formula  space group  system  method  remark  result
RuSiY  P4/nmm, #129  Pd substitutional on Ru, 1 in 8  PBEsol  -  electronic DOS in a window of about ±0.4 eV centered on the Fermi energy 0.632 states/eV per atom
Ag6CaLa2 (10-10)  P6/mmm, #191  7.1 Å film  r²SCAN  -  surface energy 1.02 J/m2
Ta2W3  P4/mmm  (101) surface, 12.5 Å film  optB88-vdW  -  work function φ 4.00 eV
BaFeO6Os  P312, #149  neutral vacancy on the O sublattice, 27-atom cell  r²SCAN+rVV10  -  maximum local spin moment 2.736 μ_B
HfSSe  P21/m  sheet, 2 layers  HSEsol  -  conduction band minimum below the vacuum level 4.99 eV
SeTe3Zr2  P-3m1, #164  -  MS-B86bl  doubtful: it includes the strain energy of another functional's geometry  formation enthalpy -1.01 eV atom⁻¹
trigonal Cl6InNa3 (0001)  P-31c, #163  6.2 Å film  HSE12s  -  calculated E_gap 5.61 eV
Al3Co3Ir4Pt2  I4/mmm, #139  -  rVV10  -  magnetic moment per atom 0.35 Bohr magnetons per atom
HfNbSn2TaZr  C2, #5  -  PET-OMat-S (machine-learned potential)  -  bulk modulus B0 127 GPa
LaPo  Fm-3m, #225  -  r²SCAN+SOC  -  electronic DOS in a window of about ±0.4 eV centered on the Fermi energy 0.745 states/eV per atom
O2Pb  Pnma, #62  -  SCAN  -  electronic DOS in a window of about ±0.4 eV centered on the Fermi energy 0.544 states/eV per atom
S8Zr5  C2/m, #12  neutral vacancy on the Zr sublattice (site 3 of 3), 26-atom cell, Zr-rich  PBEsol  -  E_form 3.87 eV